Simulation summary

MnFe3 (space group Pm-3n) / r²SCAN / magnetic moment on the manganese atom -3.24 μ_B / magnetic moment on the iron atom 2.73 μ_B
Sc4Bi2N (space group I4/mmm) / r²SCAN (remark: metallic, and in good metals electrons carry most of the heat) / bulk/shear modulus ratio 2.00 / vl 4.36 km s⁻¹ / sound velocity vT (shear mode) 2.39 km s⁻¹ / vm 2.66 km s⁻¹ / Debye temperature TD 287 K / minimal lattice thermal conductivity (k_min) 0.67 W m⁻¹ K⁻¹
Pd4AuSe (space group C2/c) / r²SCAN / CIELAB lightness L* 81 / a* 0.00 / CIE b* 3 / CIELAB chroma C* 3
Ca2YAu3 (space group Cmmm) / r²SCAN / Fermi-level DOS projected onto Ca 3d orbitals (per eV per Ca atom) 0.45 / Fermi-level DOS projected onto Y 4d orbitals (per eV per Y atom) 0.92 / Fermi-level DOS projected onto Au 5d orbitals (per eV per Au atom) 0.063
La3Mg7Al4 (space group C2/m) / r²SCAN / K0 48 GPa
MnZn6 (space group R-3m) / r²SCAN / product of resistivity and electron mean free path along the least favourable axis 30.3 ×10⁻¹⁶ Ω m²
Y7Co2Te2 (space group Imm2) / r²SCAN / shortest Y–Co bond length 2.82 Å / shortest Y–Te bond length 3.14 Å
RhTe2 (space group Pa-3) / r²SCAN / interband ε2 at 3 eV 19 / interband ε2 at 5 eV 5.0
Y4Ga2C (space group I4/mmm) / r²SCAN / Fermi-level DOS projected onto Y 4d orbitals (per eV per Y atom) 0.089 / Fermi-level DOS projected onto Ga 4s orbitals (per eV per Ga atom) 0.001 / Fermi-level DOS projected onto Ga 4p orbitals (per eV per Ga atom) 0.084 / Fermi-level DOS projected onto C 2p orbitals (per eV per C atom) 0.009
CsPbHgBr3 (space group C2/m) / r2SCAN+rVV10 / formation enthalpy -1.15 eV per atom
Ni2GaSi (space group P4/mmm) / r²SCAN / plasma frequency 6.24 eV / Fermi velocity vF (rms) 8.42 ×10⁵ m/s / ρ0 × λ 11.1 ×10⁻¹⁶ Ω m² / minimum plasma frequency 5.21 eV / maximum Drude plasma frequency 6.69 eV / ρ0λ along the best axis 9.57 ×10⁻¹⁶ Ω m²
Ti2TeS3 (space group Pm) / r2SCAN+rVV10 / interband ε2 at 3 eV 6.7 / interband ε2 at 5 eV 8.3
Sr3Al2WO9 (space group P-3m1) / r²SCAN / effective mass of holes in the a–b plane 1.1 m₀ / hole eff. mass (c direction) 7.6 m₀
SrMgNiH4 (space group P213) / r²SCAN / bulk/shear modulus ratio 1.59 / vl 5.18 km s⁻¹ / sound velocity vT (shear mode) 3.03 km s⁻¹ / vm 3.36 km s⁻¹ / Debye temperature TD 442 K / minimal lattice thermal conductivity (k_min) 1.2 W m⁻¹ K⁻¹
MgMnCr2Se6 (space group R3) / r²SCAN / shear modulus 38.7 GPa / modulus of elasticity in tension 98.7 GPa / Poisson's coefficient ν 0.28 / crystallographic density Dx 5.28 g/cm³ / bulk modulus (K) 73.3 GPa / universal anisotropic index 0.20
Na3DyY2S6 (space group C2/m) / HSE06 (remark: 4f levels left out) / calculated direct gap Eg^dir 3.61 eV